Calculated properties

We ran hybrid DFT (HSE06) on AlFeS7Sm3 (P6_3, #173) (remark: 4f levels left out) and found that its calculated band gap is 2.50 eV. We ran DFT (r2SCAN) on HfCuGeAs (P4/nmm) and found that its calculated band gap is 0.00 eV. We ran DFT (r2SCAN) on Cu2Pu3Si3 (Cmcm, #63) and found that its formation energy is -0.52 eV per atom. We ran DFT (r2SCAN) on the (001) face of Al2Fe3Ga (P4/mmm, #123) and found that its work function is 4.43 eV. When O4VZn2 (Imma, #74) is calculated with r²SCAN+rVV10, the formation energy is -2.09 eV per atom. We ran DFT (r2SCAN) on cubic double perovskite Ba2O6OsSc and found that its volume is 13.6 Å³ per atom. We ran DFT (r2SCAN) on Ba2CrO5 (C2/m, #12) and found that its calculated band gap is 1.33 eV. When AlB2-type yttrium diboride (along: 0 0 1) is calculated with DFT-PBEsol, the ideal tensile strength is 38.2 GPa and the tensile strain at the peak stress is 28 %. We ran r²SCAN+D4 on Ge3SbTe6 (P2_1/m, #11) and found that its formation energy is 0.02 eV per atom. We ran hybrid DFT (HSE06) on CuLaNb2O7 (P4/mmm, #123) and found that its calculated least direct gap is 2.37 eV. We ran DFT (r2SCAN) on Mn5Ga (Cmmm) and found that its shear modulus is 54 GPa and its Young's modulus is 134 GPa. When the (111) face of Ir7Mo (Fm-3m, #225) is calculated with DFT (r2SCAN), the surface energy is 2.54 J/m². We ran the RPA on formation and cohesion (on r²SCAN's orbitals) on Ge3PRh6Zr (P-6m2, #187) (remark: from hcp Zr) and found that its formation energy by the RPA is -0.70 eV per atom. We ran a learned potential, on a structure that the potential relaxed and DFT didn't on F4K2Pb (P2_1/c, #14) and found that its volume by a learned potential, on a structure that it relaxed and DFT didn't is 19.17 Å³ per atom, its formation energy by a learned potential, on a structure that it relaxed and DFT didn't is -2.649 eV per atom and its energy above rivals by a learned potential, on a structure that it relaxed and DFT didn't is 32 meV per atom. When BaLa2O7Sc2 (P4_2/mnm, #136) is calculated with hybrid DFT (HSE06), the calculated least direct gap is 5.36 eV, the density is 5.88 g/cm³ and the energy above competing phases is -20 meV/atom. When the (001) face of CoMoTi4 (Cmmm, #65) is calculated with DFT (r2SCAN), the surface energy is 2.04 J/m². When the (211) face of HfMoV (Imma, #74) is calculated with DFT (r2SCAN), the surface energy is 2.61 J/m². We ran r²SCAN+U on BaFe2O5Y (Pmma, #51) and found that its largest atomic moment is 3.73 μB, its magnetisation is 0.00 T and its lead of parallel spins over the best other order is -169 meV per magnetic atom. We ran r²SCAN+rVV10 on KSbS2 (C2/c) and found that its formation energy is -0.87 eV per atom. We ran DFT (r2SCAN) on PrMn4Al8 (I4/mmm) and found that its shear modulus is 76 GPa and its Young's modulus is 179 GPa. When Ba2Fe2LiN3 (C2/c, #15) is calculated with DFT (r2SCAN), the volume is 17.1 Å³ per atom. We ran DFT (r2SCAN) on HgP2Sr2 (I4/mmm, #139) and found that its magnetic moment is 0.00 μB per atom. When Ta2Si (I4/mcm) (no spin) is calculated with DFT (r2SCAN), the bulk modulus is 229 GPa. We ran DFT (r2SCAN) on Mn3B2 (P4/mbm) and found that its shear modulus is 173 GPa and its Young's modulus is 421 GPa.